Calculations on In3AlN3P (P3m1) with HSE12 yield an electronic DOS in a window of about ±0.2 eV centered on the Fermi energy of 0.064 states/eV per atom.
With DFT-r2SCAN, we obtain for Y2Zn (P4/mmm, #123) a basal-plane resistivity due to electron-phonon scattering at room temperature of 89.64 μΩ·cm, a phonon-limited resistivity along the c axis at room temperature of 169.0 μΩ·cm, an EPC constant λ of 0.550 and an electronic mean free path ℓ at room temperature of 2.350 nm.
Calculations on NiCu2In4 (R-3m) (+3% biaxial strain in the (0001) plane) with DFT-r2SCAN yield a frequency of the lowest Γ-point optical mode (negative values denote imaginary frequencies) of 63.68 cm⁻¹.
Calculations on AlNi2Ti (P63/mmc, #194) with DFT-r2SCAN yield an electronic DOS in a window of about ±0.2 eV centered on the Fermi energy of 0.666 states/eV per atom.
With r²SCAN+D4, we obtain for Ag4Rb2KCsTe4 (I4mm, #107) a computed band gap of 1.3 eV.
Calculations on NiPtCoMn (Pmmm, #47) with DFT-PBEsol yield a bulk modulus B0 of 229 GPa.
With r²SCAN+rVV10, we obtain for Mg5SSe3Te (R3m, #160) a conduction-band effective mass of 0.23 m_0.
Calculations on HfBaAs2O8 (C2/m, #12) (at 16 GPa) with HSEsol yield a computed band gap of 5.6 eV.
With PET-MAD-S 1.6 (machine-learned potential), we obtain for ZnHgCa2S4 (R3m, #160) a volume per atom of 27 Å3/atom.
Calculations on Mg2Pd (I4/mmm) with optB86b-vdW yield an electronic DOS in a window of about ±0.2 eV centered on the Fermi energy of 0.370 states/eV per atom and an average band velocity magnitude at EF of 8.723 10⁵ m/s.
Calculations on CuBa4 (Pm-3m, #221) with DFT-PBEsol (remark: doubtful) yield a room-temperature resistivity of 76 μΩ·cm.
With DFT-PBEsol, we obtain for W2TiC2 (Immm, #71) (on the lattice of TiNb2C2) a frequency of the lowest Γ-point optical mode (negative values denote imaginary frequencies) of 140.5 cm⁻¹.